First-principles data

NaCuTiF6 (space group P312)
functional: PBEsol
remark: doubtful: the cell and its end members may not have kept one structure
E_mix (ref. Na2TiF6 and Cu2TiF6, both P-31m): 5.788 meV atom⁻¹